DFT (LDA) gives AP-stacked bilayer SnS2 along the sliding path from AbC AcB to AbC BaC (out-of-plane pressure of 1 GPa, stacking labeled bottom to top, anions in uppercase) (remark: the same calculation in r2SCAN+rVV10 missed its lab check) a width of a shear stacking boundary according to the Frenkel-Kontorova model of 2.61 nm.

optB86b-vdW predicts that a parallel bilayer of H-MoTe2 sliding from AbA BcB to AbA CaC stacking (at +4% biaxial strain, sites lettered from the bottom, anions in capitals) (remark: the same calculation in r2SCAN+rVV10 missed its lab check; sensitive to the choice of valence shells) has a width of a shear stacking boundary according to the Frenkel-Kontorova model of 2.70 nm.

optB86b-vdW gives a bilayer of α-In2Se3 (fourfold side up) on α-In2Se3 (fourfold side down) sliding from AbBcA BaCcB to AbBcA CbAaC stacking (under a vertical pressure of 0.5 GPa, sites lettered from the bottom, anions in capitals) (remark: the same calculation in r2SCAN+rVV10 missed its lab check; a layer's own planes slip at some shifts, so it may keep its form only by symmetry; sensitive to the choice of valence shells) a width of a shear stacking boundary according to the Frenkel-Kontorova model of 2.85 nm.

optB86b-vdW gives AP-stacked bilayer HfS2 along the sliding path from AbC AcB to AbC BaC (out-of-plane pressure of 8 GPa, stacking labeled bottom to top, anions in uppercase) (remark: the same calculation in r2SCAN+rVV10 missed its lab check; sensitive to the choice of valence shells) a width of a shear stacking boundary according to the Frenkel-Kontorova model of 2.22 nm.

r2SCAN+rVV10 gives a pair of identically oriented InSe monolayers undergoing interlayer slip from AbbA BccB to AbbA CaaC stacking (-1% in-plane biaxial strain, sites labeled bottom to top, uppercase for anions and lowercase for cations) (remark: this method missed its lab check) a width of a shear stacking boundary according to the Frenkel-Kontorova model of 3.73 nm.

DFT (LDA) predicts that an antiparallel bilayer of SnSe2 sliding from AbC AcB to AbC BaC stacking (sites lettered from the bottom, anions in capitals) (remark: the same calculation in r2SCAN+rVV10 missed its lab check) has a width of a shear stacking boundary according to the Frenkel-Kontorova model of 2.69 nm.

DFT (LDA) predicts that R-stacked bilayer MoSe2 sliding from the AbA BcB to the AbA CaC configuration (site letters run upward through the stack, cations lowercase and anions uppercase) (remark: the same calculation in r2SCAN+rVV10 missed its lab check) has a width of a shear stacking boundary according to the Frenkel-Kontorova model of 3.47 nm.

r2SCAN+rVV10 predicts that AP-stacked bilayer HfSe2 along the sliding path from AbC AcB to AbC BaC (out-of-plane pressure of 8 GPa, stacking labeled bottom to top, anions in uppercase) (remark: this method missed its lab check) has a width of a shear stacking boundary according to the Frenkel-Kontorova model of 2.18 nm.

DFT (LDA) gives R-stacked bilayer WSe2 sliding from the AbA BcB to the AbA CaC configuration (-1% in-plane biaxial strain, sites labeled bottom to top, uppercase for anions and lowercase for cations) (remark: the same calculation in r2SCAN+rVV10 missed its lab check) a width of a shear stacking boundary according to the Frenkel-Kontorova model of 4.05 nm.

DFT (LDA) predicts that R-stacked bilayer WS2 sliding from the AbA BcB to the AbA CaC configuration (-2% in-plane biaxial strain, sites labeled bottom to top, uppercase for anions and lowercase for cations) (remark: the same calculation in r2SCAN+rVV10 missed its lab check) has a width of a shear stacking boundary according to the Frenkel-Kontorova model of 4.29 nm.

optB86b-vdW gives parallel bilayer BN on the sliding pathway with initial state Ab Bc and final state Ab Ca (-2% in-plane biaxial strain, sites labeled bottom to top, uppercase for anions and lowercase for cations) (remark: the same calculation in r2SCAN+rVV10 missed its lab check; sensitive to the choice of valence shells) a width of a shear stacking boundary according to the Frenkel-Kontorova model of 6.98 nm.

r2SCAN+rVV10 gives AP-stacked bilayer ZrSe2 along the sliding path from AbC AcB to AbC BaC (out-of-plane pressure of 1 GPa, stacking labeled bottom to top, anions in uppercase) (remark: this method missed its lab check) a width of a shear stacking boundary according to the Frenkel-Kontorova model of 3.76 nm.